Au-Cu-Sn-Bi compound Au₂Cu₂Sn₃Bi in P3m1, trigonal
functional: DFT-PBEsol
density of states N(E) averaged over approximately EF ± 0.2 eV: 0.402 states/eV per atom
shear modulus (VRH average): 28.26 GPa
VRH-averaged elastic modulus E: 76.66 GPa
C11: 116.0 GPa
C12: 79.88 GPa
C13: 62.67 GPa

RuCoNi2 in R-3m, (10-10) surface, 5.9 Å film
functional: optPBE-vdW
density of states N(E) averaged over approximately EF ± 0.2 eV: 1.636 states/eV per atom
electron spin polarization in an energy window around EF: -38.67 %
maximum spin magnetic moment on a single atom: 1.820 μB

titanium zirconium tantalum selenide (TiZrTaSe₆) in R3, rhombohedral, atomically thin sheet, 1 layer
functional: rVV10
E_vac − EF: 5.2 eV

InAlS2Se in Cmc21, sheet, 2 layers
functional: PET-OMAD-S+D3(BJ) (machine-learned potential)
cleavage energy Ecl: 0.5 J/m²

Y-Fe-Co compound Y₂FeCo₃ in P6₃/mmc, hexagonal, (101̄0) face, 4.4 Å film
functional: PBEsol+DMFT
largest local d moment surviving at long times in the paramagnet: 2.180 μB
maximum equal-time d-shell moment: 2.530 μB

magnesium indium selenide (MgIn₅Se₈) in I4̄m2, tetragonal
functional: OFR2
density of states N(E) averaged over approximately EF ± 0.4 eV: 0.222 states/eV per atom

rhombohedral BiAlO₃, Al-site Pt (PtAl), 1 in 8
functional: vdW-DF
total spin magnetic moment of the cell: 1 μB
maximum spin magnetic moment on a single atom: 0.579 μB

Ti-Pt-Ni-Zn compound TiPtNiZn in I4̄m2, tetragonal, neutral missing Zn atom (VZn), 32-atom cell
functional: r2SCAN+SOC
remark: doubtful: the average over energy may be far from the value at the Fermi level itself, and can even change the other way
density of states N(E) averaged over approximately EF ± 0.4 eV: 0.459 states/eV per atom

In2Al2BAs5 in R3m, Hf substituting for In (site 2 of 2), 1 in 8
functional: r2SCAN+rVV10
remark: doubtful: the moment doesn't fit the electron count, so bands are partly filled on this k-mesh
total spin magnetic moment of the cell: 0.718 μB
maximum spin magnetic moment on a single atom: 0.232 μB

Sr2CuCrO3S in P4/nmm, (100) surface, 9.7 Å film
functional: DFT-HSE06
surface energy: 0.9 J/m²

Ti-Mo-Co compound TiMo₆Co in C2/m, monoclinic, neutral Co-on-Mo antisite defect (CoMo) (next to 2 Co, 10 Mo and 2 Ti), 24-atom cell
functional: DFT-r2SCAN
mean outward relaxation of the nearest neighbours around the defect: -0.019 Å
greatest distance moved by any host atom: 0.054 Å

Sc5IrPt4 in P4/mmm, (101) surface, 12.8 Å film
functional: DFT-PBEsol
remark: doubtful
density of states N(E) averaged over approximately EF ± 0.2 eV: 0.549 states/eV per atom

tantalum molybdenum tungsten oxide (Ta₄MoWO₁₂) in C2/m, monoclinic
functional: DFT-PBEsol
remark: doubtful: the cell and its end members may not have kept one structure
E_mix (ref. Ta₂MoO₆ and Ta₂WO₆, both P3̄1m): 2.780 meV/atom

clinopyroxene manganese metagermanate(001) slab, 7.7 Å film
functional: DFT (LDA)
remark: not the ground state
ionization potential (IP): 5.0 eV

Au4Li2Pd in Immm
functional: DFT-r2SCAN
calculated energy gap: 0.0 eV

lithium lutetium telluride (LiLuTe₂) in P3̄m1, trigonal, (112̄0) face, 8.4 Å film
functional: DFT-HSE06
calculated energy gap: 2.5 eV

LiBiF4 in I41/a, (001) surface, 11.2 Å film
functional: optPBE-vdW
remark: doubtful: it includes the strain energy of another functional's geometry
surface energy: 0.7 J/m²

Ni-Ag-Cu-Sn compound Ni₃AgCu₂Sn₂ in P4̄m2, tetragonal, neutral Ag-on-Cu antisite defect (AgCu), 32-atom cell
functional: DFT-r2SCAN
density of states N(E) averaged over approximately EF ± 0.4 eV: 0.494 states/eV per atom

NiAs-type SnCu, Sn-site Mg (MgSn), 1 in 16
functional: DFT-PBEsol
density of states N(E) averaged over approximately EF ± 0.4 eV: 0.327 states/eV per atom

Zr-In-Ga compound Zr₂InGa₂ in P4/mbm, tetragonal
functional: DFT-HSE06
C33: 181.7 GPa
C44: 105.4 GPa
Hill-averaged Poisson ratio: 0.229

tristrontium dibismuthide (Sr₃Bi₂) in R3̄c, rhombohedral, Bi-site Sb (SbBi), 1 in 12
functional: DFT-HSE06
calculated largest spacing between adjacent energy levels near the Fermi level: 1.052 eV
calculated E_gap (HOMO-LUMO): 1.052 eV

MoFe2Al in Fm-3m, (110) surface, 8.2 Å film
functional: DFT-r2SCAN
remark: not the ground state; doubtful
net spin moment: 0.7 μ_B/atom

Ca4Ti4O11 in Pm, neutral Li interstitial, 38-atom cell
functional: SOGGA11
density of states N(E) averaged over approximately EF ± 0.4 eV: 0.287 states/eV per atom
total spin magnetic moment of the cell: 0.000 μB
maximum spin magnetic moment on a single atom: 0.000 μB

Rh-Pt-Al compound Rh₅PtAl₆ in Cmmm, orthorhombic, neutral missing Rh atom (VRh) (site 3 of 3), 36-atom cell
functional: vdW-DF
density of states N(E) averaged over approximately EF ± 0.4 eV: 0.319 states/eV per atom

SrCa3S2Cl4 in Pm
functional: LDA (VWN)
remark: doubtful: it includes the strain energy of another functional's geometry
E_mix (ref. Ca₂SCl₂ and Sr₂SCl₂, both R3̄m): 6.576 meV/atom

RuCo2Ag in P3m1, (11-20) surface, 6.6 Å film
functional: r2SCAN+rVV10
density of states N(E) averaged over approximately EF ± 0.2 eV: 0.863 states/eV per atom
electron spin polarization in an energy window around EF: -31.24 %
maximum spin magnetic moment on a single atom: 2.144 μB

Zr-Co-Ni compound Zr₃Co₈Ni in Cm, monoclinic, neutral missing Co atom (VCo) (site 2 of 4), 36-atom cell, from the pure elements
functional: DFT-PBEsol
remark: doubtful: it relaxed to a cell whose proportions differ from the given one's by over 8%
formation enthalpy: 2.0 eV

MgIn2O4 in Imma
functional: DFT-r2SCAN
lattice parameter a: 6.242 Å
b-axis lattice constant: 6.358 Å
lattice parameter c: 8.843 Å

KAgReBr6 in P312
functional: MACE-MPA-0 (machine-learned potential)
C44: 3.54 GPa
Γ-point frequency of the computational cell's topmost phonon branch: 192.5 cm-1
Hill-averaged Poisson ratio: 0.366
aggregate compressional wave velocity VP: 1.930 km s⁻¹
transverse sound velocity vt of the polycrystalline aggregate: 0.888 km s⁻¹
Debye characteristic temperature from elastic data: 90.60 K

Sr-Pd-In-Sn compound Sr₂PdIn₂Sn₄ in I4/mmm, tetragonal, (101) face, 22.7 Å film
functional: DFT-PBEsol
density of states N(E) averaged over approximately EF ± 0.2 eV: 0.516 states/eV per atom

Fe2Pt2Ni3 in C2/m, (100) surface, 12.2 Å film
functional: DFT-PBEsol
mean distance to the closest neighbouring atom: 2.499 Å
z_max − z_min of the slab's atomic positions: 11.22 Å
shortest interatomic contact: 2.472 Å

Pd-Ni compound PdNi₂ in P3̄m1, trigonal, (0001) face, 12.4 Å film
functional: DFT-PBEsol
surface energy: 1.4 J/m²